Simulation summary

Hg1 Pt3 (Pm-3m) | PET-OMAD-S (machine-learned potential) | V/N 16 Å^3/atom
ordered In0.5Ga0.5As0.5Sb0.5 (R3m), (11-20) facet, 8.8 Å thick film | LAK (remark: doubtful: it includes the strain energy of another functional's geometry) | specific surface energy 0.5 J/m²